Calculated properties

According to r²SCAN+rVV10, the ligand transfer F* + AlH(CH3)2 → H* + AlF(CH3)2, which hands H to a top Zn atom (originally bonded to 4 F and 1 O) on (10-10) surface of fluorinated wurtzite-type ZnO, 11.9 F atoms/nm² (lateral cell area of 1.34 nm²) (remark: the surface is metastable, as it has a lower form) has a H-Zn distance at the transition state (a bond that the reaction forms) of 1.52 Å, a Al-F distance at the transition state (a bond that the reaction forms) of 2.77 Å, a Al-H distance at the transition state (a bond that the reaction breaks) of 2.47 Å and a lower bound on the transition state's imaginary frequency of 98 cm-1.